Calculated properties

Calculations on an O atom (of a hydroxyl; neighbours In at 2.16 Å (which has 5 O), In at 2.22 Å (6 O); H at 0.980 Å; 0.98 Å from the defect) at interstitial H (charge +1; as a hydroxyl; nearest metals Zn at 2.5 Å, In at 2.6 Å, In at 2.7 Å, In at 2.9 Å and In at 3.2 Å) in amorphous In-Ga-Zn oxide (In:Ga:Zn = 2:1:1) with HSE06 on r2SCAN geometries (remark: such values missed their lab check; a learned potential made the glass) yield a ¹⁷O quadrupole coupling constant (C_Q) of -5.51 MHz and an asymmetry η_Q of the quadrupole coupling tensor of 0.39.
Calculations on CO2 adsorbed on Rh(111) precovered with 6.0 CO per nm² (1.01 nm² cell) with optB88-vdW//rev-vdW-DF2 (remark: the same calculation in rev-vdW-DF2 missed its lab check on clean surfaces) yield a ΔE_ads (negative for stable adsorption) of -0.39 eV and a weakening of adsorption relative to the clean surface (positive if weaker) of -0.16 eV.
Calculations on Ir₃Ge₇ (Im3̄m, no. 229) (r2SCAN structure) with LAK (remark: its Fermi surface is small, so slight doping could change this greatly) yield an average Fermi velocity of 3.69 ×10⁵ m/s.
With harmonic transition-state theory on optB88-vdW//rev-vdW-DF2, we obtain for the reaction AlH2(acac)* → AlH2* + acac* on Al-terminated θ-CuAl2(001) (acac: acetylacetonate) (remark: the same calculation in rev-vdW-DF2 missed its lab check on barriers; DFT didn't follow the whole path) a base-10 logarithm of the reactive sticking coefficient at 300 °C of 0.0.
Calculations on a surface Ru atom (bonded to O and 9 Ru, and to Zr of the adsorbate; 1.2 Å below the adsorbate-free surface's top heavy atom) beside intact adsorbed Zr(NMe2)4 on (2×2)-O/Ru(0001) (0.25 ML, hcp hollow) (coverage 0.99 per nm²) with r2SCAN ΔSCF on r2SCAN+rVV10 geometries (remark: its lab check passed, but had no case like this) yield a binding energy of the Ru 3d5/2 photoemission line (zero at the Fermi level, calibrated using one measured line) of 279.87 eV, a ΔE_B(Ru 3d5/2) relative to the substrate line of -0.13 eV, a Ru 3d5/2 CLS in the initial-state approximation, relative to the substrate peak of -0.12 eV and a core-hole screening contribution to the Ru 3d5/2 BE shift relative to the substrate signal of -0.01 eV.
Calculations on the reaction PH3(g) → PH2* + H* (dissociative adsorption) at neighbouring atoms of two dimers in one row (bare Ge and bare Ge) on clean Ge(001)-2×1 (2.56 nm² cell) with r2SCAN+rVV10 yield a ZPE correction to the activation barrier, relative to the adsorbed state of -0.12 eV, a zero-point vibrational contribution to the energy of the activated complex, relative to the separated reactants of -0.04 eV, a ZPE correction to the adsorption energy of the unreacted adsorbed state of 0.09 eV and a ZPE contribution to the overall reaction energy, from the separated reactants to the product of 0.04 eV.
With r2SCAN-D4//ωB97X-D3(BJ), we obtain for electron ionization of gaseous Ru(C₆H₆)(C₄H₆) with neutral loss of Ru(C₄H₆) to leave C₆H₆⁺ and 2 free electrons (ligand: butadiene) (remark: not checked against measurements) a thermochemical onset at 0 K of 12.11 eV.
Calculations on a surface Hf atom (bonded to 6 O, and to Br of the adsorbate; 2.0 Å below the adsorbate-free surface's top heavy atom) beside reacted HBr (split into Br (on Hf) and H (on O)) on hydroxylated m-HfO₂(1̄11) slab with 2.3 singly coordinated and 2.3 bridge-bonded OH groups per nm² of surface (coverage 0.76 per nm²) with HSE06 ΔSCF on r2SCAN+rVV10 geometries (remark: its lab check passed, but had no case like this; other products may be lower; less sure for a transition metal in a compound) yield a ΔE_B(Hf 4f7/2) relative to the substrate line of 0.16 eV.
With RPBE//rev-vdW-DF2, we obtain for the reaction SiH2Br* → SiHBr* + H* on Mo(110) an activation energy from the adsorbed reactant of 0.11 eV.
Calculations on the gas-phase dissociative ionization e⁻ + GaMe(OMe) → Ga(OMe) + CH3⁺ + 2 e⁻ with PBE0-D3(BJ)//ωB97X-D3(BJ) (remark: not checked against measurements) yield a thermochemical onset at 0 K of 10.93 eV.
Calculations on the initial uptake of MoO2Cl2 after the inhibitor aniline (100 Pa; a layer with a one-molecule gap in each cell wherever it stays) on bare Mo(110) as against amorphous Ta₂O₅ with 4.7 × 10¹⁴ OH/cm² (precursor at 10 Pa) with transition-state theory on r2SCAN+rVV10 (no better than guessing on published processes) (remark: this method missed its lab check on sticking probabilities; first steps on ideal surfaces, not a film's selectivity; one patch of a glass that a learned potential made; the slab has a lower form; this approach missed its lab check on selectivity; uptake on Mo(110) may be too high; uptake on Ta2O5 may be too low) yield a log10 of the Mo(110)/Ta₂O₅ uptake rate ratio at 250 °C of 4.7, a log10 of the Mo(110)/Ta₂O₅ uptake rate ratio at 400 °C of 4.7 and a log10 of the Mo(110)/Ta₂O₅ uptake rate ratio at 550 °C of 4.6.
Calculations on the reaction O-H* + O-Hf(NMe2)3* → (O)2Hf(NMe2)2* + HNMe2 (later ligand exchange; following O-H* + Hf(NMe2)4 → O-Hf(NMe2)3* + HNMe2; the grafted Hf is bonded to one O and one OH of the surface) on amorphous Ta₂O₅ surface bearing 4.7 OH groups per nm² (1.27 nm² cell) with HSE06-D3(BJ)//r2SCAN+rVV10 (remark: not checked against measurements; one patch of a glass that a learned potential made) yield an E_des (product) of 1.83 eV.